Simulation summary

We ran r2SCAN+rVV10 on Gd,F-codoped polar orthorhombic ZrO2 (Pca2₁) with Gd on 6.25% of cation sites and F on 3.12% of anion sites (stress-free, one quasi-random Zr30Gd2O62F2 cell, uniform polarization reversal with the polar and spacer layers swapping roles) (remark: this method missed its lab check; real films switch at far lower fields) and found that its forward-switching intrinsic E_c, from the steepest gradient of the energy–polarization path is 9.0 MV/cm and its ideal coercive field from the steepest point of the switching energy profile, backward is 5.5 MV/cm. When wurtzite AlN doped with 8.33% In on the cation sites ((0001) film at 0% biaxial strain, one quasi-random Al44In4N48 cell, uniform polarization reversal through the layered hexagonal structure) is calculated with PBEsol (remark: the same calculation in r2SCAN+rVV10 missed its lab check; real films switch at far lower fields), the forward-switching intrinsic E_c, from the steepest gradient of the energy–polarization path is 36.2 MV/cm and the ideal coercive field from the steepest point of the switching energy profile, backward is 36.2 MV/cm. When AlN (wurtzite), Zn content 12.5% and Si content 12.5% of cation sites (stress-free, one quasi-random Al36Zn6Si6N48 cell, uniform polarization reversal through the layered hexagonal structure) is calculated with PBEsol (remark: the same calculation in r2SCAN+rVV10 missed its lab check; real films switch at far lower fields), the forward-switching intrinsic E_c, from the steepest gradient of the energy–polarization path is 32.5 MV/cm and the ideal coercive field from the steepest point of the switching energy profile, backward is 32.3 MV/cm. When polar orthorhombic Hf0.5Zr0.5O2 (space group Pca2_1) with 12.5% of the cations replaced by In and 12.5% by Ta (stress-free, one quasi-random Hf12Zr12In4Ta4O64 cell, uniform polarization reversal with oxygen crossing the cation planes, through Pbcm) is calculated with PBEsol (remark: the same calculation in r2SCAN+rVV10 missed its lab check; real films switch at far lower fields), the forward-switching intrinsic E_c, from the steepest gradient of the energy–polarization path is 17.6 MV/cm and the ideal coercive field from the steepest point of the switching energy profile, backward is 15.8 MV/cm. When polar orthorhombic (Pca21) ZrO2 with Ge on 3.12% of the cation sites and uncompensated vacancies on 3.12% of the O sites (stress-free, one quasi-random Zr31GeO62 cell, uniform polarization reversal with oxygen crossing the cation planes, through Pbcm) is calculated with LDA (remark: the same calculation in r2SCAN+rVV10 missed its lab check; real films switch at far lower fields), the forward-switching intrinsic E_c, from the steepest gradient of the energy–polarization path is 11.9 MV/cm and the ideal coercive field from the steepest point of the switching energy profile, backward is 11.5 MV/cm. When Hf0.5Zr0.5O2 in the polar orthorhombic Pca2_1 structure with Gd replacing 3.12% and Sc replacing 3.12% of the cations, charge-balanced by vacancies on 1.56% of the O sites (stress-free, one quasi-random Hf15Zr15GdScO63 cell, uniform polarization reversal with the polar and spacer layers swapping roles) is calculated with r2SCAN (remark: the same calculation in r2SCAN+rVV10 missed its lab check; another path to the same state is lower; real films switch at far lower fields), the forward-switching intrinsic E_c, from the steepest gradient of the energy–polarization path is 13.9 MV/cm and the ideal coercive field from the steepest point of the switching energy profile, backward is 11.6 MV/cm. We ran PBEsol on wurtzite Ga0.75Sc0.25N with Al on 25% of the cation sites (stress-free, one quasi-random Ga24Sc12Al12N48 cell, uniform polarization reversal through the layered hexagonal structure) (remark: the same calculation in r2SCAN+rVV10 missed its lab check; real films switch at far lower fields) and found that its forward-switching intrinsic E_c, from the steepest gradient of the energy–polarization path is 21.4 MV/cm and its ideal coercive field from the steepest point of the switching energy profile, backward is 21.3 MV/cm. We ran r2SCAN+rVV10 on w-AlN:B with B at 8.33% of cation sites, located in every other (0001) cation plane (stress-free, Al44B4N48 cell, uniform polarization reversal through the layered hexagonal structure) (remark: this method missed its lab check; real films switch at far lower fields) and found that its forward-switching intrinsic E_c, from the steepest gradient of the energy–polarization path is 33.2 MV/cm and its ideal coercive field from the steepest point of the switching energy profile, backward is 33.2 MV/cm.